Computed values

r2SCAN gives Ba2AuAl7 (P-4m2) a Fermi-level density of states g(EF) in the presence of SOC of 0.35 per eV per atom. r2SCAN gives Dy2Rh3Sn5 (Cmc21) a Fermi-level density of states g(EF) in the presence of SOC of 0.40 per eV per atom. r2SCAN gives SrIrPdGe2 (P4/nmm) a Fermi-level density of states g(EF) in the presence of SOC of 0.56 per eV per atom. r2SCAN predicts that Cr2Pd6Au (Fmmm) has a Fermi-level density of states g(EF) in the presence of SOC of 0.93 per eV per atom. r2SCAN predicts that BaPt2Sn2 (P4/nmm) has a Fermi-level density of states g(EF) in the presence of SOC of 0.47 per eV per atom. r2SCAN+U gives Tl2ZnV3F12 (C2/m) a Fermi-level density of states g(EF) in the presence of SOC of 0.13 per eV per atom. r2SCAN gives La2TaRh3As4 (P-4m2) a Fermi-level density of states g(EF) in the presence of SOC of 0.41 per eV per atom. r2SCAN+rVV10 predicts that Tl3CrU2S6 (C2/m) has a Fermi-level density of states g(EF) in the presence of SOC of 0.26 per eV per atom. r2SCAN gives MnPt12In3 (P4/mmm) a Fermi-level density of states g(EF) in the presence of SOC of 0.78 per eV per atom. r2SCAN gives Zr6CuBi2 (P-62m) a Fermi-level density of states g(EF) in the presence of SOC of 0.76 per eV per atom. r2SCAN predicts that Ca3Au4Al4 (I-43m) has a Fermi-level density of states g(EF) in the presence of SOC of 0.55 per eV per atom. r2SCAN+rVV10 predicts that Y5Sb4S (Immm) has a Fermi-level density of states g(EF) in the presence of SOC of 0.23 per eV per atom.